GW (G0W0 from PBE) run on O5PbTi2 (Pmmn), external pressure of 3 GPa finished: computed band gap = 4.0 eV
DD-r2SCANH run on BrH2Lu (R-3m) finished: computed band gap = 3.0 eV
AM05 run on Cu3InPd2 (P-62m) finished: computed band gap = 0.0 eV
vdW-DF-cx run on stannite Cu2CdSnS4 (I-42m) finished: computed band gap = 0.0 eV [experimental value: band gap = 1.39 eV (tetragonal)]